CuAlSSe [#8], Se_S[0] defect, biaxial ε_∥ = -2.25%, (11-20) plane in the ordered lattice's basis, cell size 36 atoms, μ_i at pure-element values; PET-MAD-S 1.6 (machine-learned potential); ΔE_f 0.55 eV